{"formula": "Cd4HgS5", "sg": "#160", "xc": "Stillinger-Weber (force field)", "bulk modulus B0 [GPa]": 62}
{"formula": "Sr3PBi", "sg": "Pm-3m", "xc": "CHGNet 0.3.0 (machine-learned potential)", "bulk modulus B0 [GPa]": 28}
{"formula": "Li2NbSe6Ta", "sg": "#83", "xc": "SevenNet-l3i5 (machine-learned potential)", "bulk modulus B0 [GPa]": 68}
{"formula": "stumpflite (PtSb)", "xc": "MACE-MPA-0 (machine-learned potential)", "bulk modulus B0 [GPa]": 120}